Ba6RhIn2 [No. 14] was studied in r2SCAN, where its electrons per atom (filled shells, Ba 5p) equals 6.0, its band centre from the Fermi level (filled shells, Ba 5p) equals -14.22 eV, its electrons per atom (filled shells, Rh 4d) equals 9.1, its band centre from the Fermi level (filled shells, Rh 4d) equals -1.97 eV, its electrons per atom (filled shells, In 5s) equals 1.7 and its band centre from the Fermi level (filled shells, In 5s) equals -4.86 eV.